First-principles data

* a 6-atom Bi cluster on Mo(110), with half a layer of O in threefold hollows (2×1), lowest flat-lying form: r²SCAN+rVV10 (remark: the flat form isn't level) minimum Bi-Bi interatomic distance in the cluster 3.00 Å, closest contact with a surface O atom 2.51 Å, cluster net charge from Bader analysis 0.52 e, total Hirshfeld spin moment of the cluster 0.0 μ_B, E<sub>adh</sub> (vs. isolated cluster at its as-adsorbed geometry, positive if bound) 9.54 eV